crystal & symmetry & theory & result \\
\hline
Cd3Au & P6_3cm, no. 185 & r2SCAN & magnetization M 0.00 μB/atom \\
Li2Ag7Ga3 & I4/mmm & r2SCAN & atomic volume 16.1 Å^3/atom \\